- InGaZnO4 with an amorphous structure, O atom (neighbours Zn at 1.92 Å (which has 4 O), In at 2.06 Å (5 O), In at 2.18 Å (6 O); 2.48 Å from the defect) at interstitial H (charge 0; as H on metal; nearest metals Zn at 1.7 Å, Zn at 1.8 Å, In at 2.4 Å, Zn at 2.5 Å and In at 3.2 Å): LAK on r²SCAN geometries (remark: a learned potential made the glass; this form is never the stable one in HSE06) ¹⁷O isotropic hyperfine coupling constant -24.1 MHz, smallest-magnitude principal component of the oxygen-17 hyperfine interaction -5.9 MHz, ¹⁷O hyperfine principal value (intermediate in magnitude) -6.5 MHz, largest-magnitude ¹⁷O A-tensor principal component -60.0 MHz